Computed values

1. (31-43) twin grain boundary in hcp zirconium: r²SCAN (remark: may depend on the cell's size) nearest-neighbor Zr-Zr distance (shortest) 2.84 Å